Simulation summary

PbSiGe₂ (space group Pmm2) by GAM -> density of states within about 0.2 eV of the Fermi level 0.093 states/eV per atom, shear modulus (Hill average) 31.75 GPa, Young's modulus (Hill average) 76.74 GPa, Poisson's ratio (Hill average) 0.208, longitudinal speed of sound in a polycrystal 3.923 km/s, transverse speed of sound in a polycrystal 2.381 km/s
Ti₂MoPt (space group Fm3̄m) by DFT-PBEsol -> density of states within about 0.2 eV of the Fermi level 0.413 states/eV per atom, mean Fermi velocity 3.228 10⁵ m/s, shear modulus (Hill average) 96.99 GPa, Young's modulus (Hill average) 252.6 GPa, elastic constant C11 378.0 GPa, elastic constant C12 129.9 GPa
Sc2InC (space group R-3m) by DFT-r2SCAN -> density of states within about 0.2 eV of the Fermi level 0.389 states/eV per atom, mean Fermi velocity 4.023 10⁵ m/s, Drude plasma energy (mean over directions) 3.737 eV, Drude plasma energy (in the basal plane) 4.515 eV, Drude plasma energy (along c) 1.067 eV, resistivity times mean free path, ρλ (mean over directions) 26.43 10⁻¹⁶ Ω m²
TaPt (space group Pmma) by WC -> density of states within about 0.2 eV of the Fermi level 0.796 states/eV per atom, mean Fermi velocity 3.977 10⁵ m/s
Ni2B (space group I4/mcm), at 1.5 GPa by DFT-PBEsol -> density of states within about 0.2 eV of the Fermi level 0.603 states/eV per atom
InAlBi2 (space group R3m) by HLE17 -> density of states within about 0.2 eV of the Fermi level 0.043 states/eV per atom
YCuNiB₂C (space group I4̄m2) by HSE12s -> density of states within about 0.2 eV of the Fermi level 0.358 states/eV per atom
Ti3MoNi2 (space group P4/mmm) by DFT-r2SCAN -> density of states within about 0.2 eV of the Fermi level 1.074 states/eV per atom, Drude plasma energy (mean over directions) 4.394 eV, Drude plasma energy (in the basal plane) 4.653 eV, Drude plasma energy (along c) 3.825 eV, resistivity times mean free path, ρλ (mean over directions) 8.648 10⁻¹⁶ Ω m², resistivity times mean free path, ρλ (in the basal plane) 7.347 10⁻¹⁶ Ω m²
BaLaIr (space group P3m1) by TPSS -> density of states within about 0.2 eV of the Fermi level 0.495 states/eV per atom, mean Fermi velocity 3.736 10⁵ m/s
Ag₃Sn₄ (space group R3̄m) by DFT-HSE06 -> density of states within about 0.2 eV of the Fermi level 0.415 states/eV per atom
Pb2Si3C4Ge (space group I-4m2) by DFT-PBEsol -> density of states within about 0.2 eV of the Fermi level 0.144 states/eV per atom
A15 niobium-germanium, uniaxially strained by -1.5% along [110] by r2SCAN+SOC -> density of states within about 0.2 eV of the Fermi level 1.234 states/eV per atom, uniaxial stress, positive in tension -1.628 GPa
molybdenum diphosphide (space group C2/m) by WC -> density of states within about 0.2 eV of the Fermi level 0.231 states/eV per atom
Ba2LaZrO6 (space group C2/m) by DFT-r2SCAN -> density of states within about 0.2 eV of the Fermi level 1.053 states/eV per atom
HfMnCuRh (space group F4̄3m), in the unit cell of HfMnIrRh by DFT-r2SCAN -> density of states within about 0.2 eV of the Fermi level 0.638 states/eV per atom, mean Fermi velocity 4.769 10⁵ m/s, spin polarisation near the Fermi level -1.99 %, largest spin moment on one atom 4.176 μB
Nb₂Cu₃ (space group Immm) by DFT-r2SCAN -> density of states within about 0.2 eV of the Fermi level 0.694 states/eV per atom